DFT results

## monoclinic ordered K0.5Li0.5PO3 (P2_1/c)
r²SCAN results
mean Bader basin volume (K): 20.9 Å³
mean Bader basin volume (Li): 3.1 Å³
mean Bader basin volume (P): 2.9 Å³
mean Bader basin volume (O): 18.0 Å³